We ran r2SCAN meta-GGA on Tl2Hg2Sr [I4/mmm, no. 139] and found that its volume is 29.8 Å³ per atom.